compound; case; theory; remark; result
aqueous oxidation of the Si-H bond of SiH-H on an edge of a ten-atom cage cut from silicon and capped with H, as on a (100) face (a cluster model of silicon) by peracetic acid with HF; 3 additional explicit water molecules, 1 M preassociated etchant, single-step oxidation; LC-ωPBE-D3(BJ)/SMD//B3LYP-D4; this method missed its lab check; "Gibbs energy of activation at 25 °C taken as the largest increase from the reactants or any preceding minimum 150.2 kJ mol⁻¹; base-10 logarithm of the per-bond Eyring rate in s⁻¹ at 25 °C and a pre-associated etchant concentration of 1 mol L⁻¹ -13.5"
AlCl2(H2O)-AsH2 + Br2 reaction in water (Al–As bond oxidation, cluster model of AlAs); 3 extra explicit H2O, [etchant] = 1 M, multistep oxidation pathway; ωB97M-V/SMD//B3LYP-D4; "this method missed its lab check; rough, as its top isn't a saddle; the metal has fewer neighbors than in many solids, so may react far more easily than its film; the metal may hold too few waters; ωB97M-V's barriers on metals are below measured ones"; "Gibbs energy of activation at 25 °C taken as the largest increase from the reactants or any preceding minimum 8.3 kJ mol⁻¹; log10 of the per-bond transition state theory rate in s⁻¹ at 25 °C in 1 M etchant 11.3"
aqueous H2O2 with HF oxidizing the Ge-Ge bond of the germanium model cluster Ge(OH)3-GeH3; alternative pathway (not the lowest found), stepwise oxidation, +3 explicit H2O, 1 M etchant preassociated; ωB97M-V/SMD//B3LYP-D4; "this method missed its lab check; rough, as a constrained structure stands in for a saddle; ωB97M-V's barriers for Ge and SiGe are far above those from measured etch rates"; Gibbs energy of activation at 25 °C taken as the largest increase from the reactants or any preceding minimum 130.9 kJ mol⁻¹
H3PO4-promoted aqueous-phase hydrolysis of the Si-Ge linkage in the SiH2(OH)-GeH3 cluster representing SiGe; 3 added explicit waters, c(etchant) = 1 mol/L, associative path instead of the lowest path located; LC-ωPBE-D3(BJ)/SMD//B3LYP-D4; "this method missed its lab check; ωB97M-V's barriers for Ge and SiGe are far above those from measured etch rates"; Gibbs energy of activation at 25 °C taken as the largest increase from the reactants or any preceding minimum 118.9 kJ mol⁻¹